DFT results

Task: estimate the r2SCAN meta-GGA result for a complex of C incorporated on the Si sublattice and a vacant Si site in zinc blende SiGe (ordered alloy, q = +1, point group Cs) (remark: the cell may be too small; may depend on the cell's size and k-points).
Answer: average C–Ge bond length over 4 bonds to the defect C 2.099 Å and total spin moment m_spin 1 μ_B